According to ωB97M-V//ωB97X-D3(BJ), gaseous WCl5(NHMe) (name: pentachloro(methylamido)tungsten) (remark: not checked against measurements) has an ionization energy without geometry relaxation of 10.00 eV.

According to rev-vdW-DF2, the elementary step RhCl(PF3)* → Rh(PF3)* + Cl* at the Al/Rh-terminated (110) surface of RhAl (remark: this method puts whole depositions too far uphill) has a surface reaction energy ΔE, each adsorbate in its own cell of 0.16 eV.

According to HSE06-D3(BJ)//r²SCAN+rVV10, the reaction Al(CH3)3(g) → Al(CH3)2* + CH3* (dissociative adsorption) at the two atoms of one dimer (bare As and bare As) on clean GaAs(001) β2(2×4) (upper dimer, 2.55 nm² supercell) (remark: r2SCAN+rVV10 missed its lab check on barriers; a higher saddle may lie on the way) has an activation energy from the adsorbed state of 1.90 eV, a transition state energy with respect to the isolated reactants of 0.55 eV and an activation energy for the back reaction of 2.09 eV.

At the optB88-vdW//rev-vdW-DF2 level, cleavage of hydrogen from surface-bound CH$_2$NH, with CH$_2$N and H both staying adsorbed, on CoSi$_2$(111) terminated by silicon (remark: the same calculation in rev-vdW-DF2 missed its lab check) shows a forward activation barrier from the adsorbed reactant of 1.43 eV and an apparent activation energy relative to the gas-phase reactant of -0.15 eV.

According to r2SCAN, the (101) twin boundary of MnP-structured NiSi (remark: a lower structure may exist) has a r$_{void}$,max (void center to nearest nucleus) of 2.06 Å.

At the r2SCAN level, an O atom (bonded to 2 In and 2 Zn; 3.08 Å from the defect) at an O vacancy (charge +2; the missing O was bonded to 1 In, 1 Ga and 1 Zn; nearest metals Zn at 2.1 Å, Ga at 2.4 Å, In at 2.5 Å, In at 3.0 Å and Zn at 3.0 Å) in amorphous In-Ga-Zn-O (In:Ga:Zn = 4:2:3) (remark: such values missed their lab check; a learned potential made the glass; the sign means little, as η is near 1) shows a ¹⁷O quadrupolar coupling constant C_Q of -2.92 MHz and a quadrupolar asymmetry parameter η$_Q$ of 0.97.

According to CCSD(T)//ωB97X-D3(BJ), gaseous BeF (name: beryllium monofluoride) (remark: not checked against measurements) has an ionization energy without geometry relaxation of 9.07 eV, an IE_ad of 9.01 eV, a vertical EA of 1.07 eV, an adiabatic electron affinity (EA_a) of 1.09 eV and a vertical photodetachment energy of the anion of 1.14 eV.

According to r2SCAN, an O-O dimer formed by self-trapped holes (peroxide, defect charge +2) in an amorphous oxide with cation ratio In:Ga:Zn = 1:1:2 (within a few Å of an O site at the valence band maximum, originally coordinated to one Ga (1.82 Å) and three Zn (1.90, 2.03, 2.22 Å)) (remark: a learned potential made the glass; not checked against measurements, and a related check on crystals missed; one site in one model; the holes would rather be in the valence band) has a transition level (2+/0) below E$_c$ of 1.59 eV and a transition level (2+/0) above E$_v$ of -0.26 eV.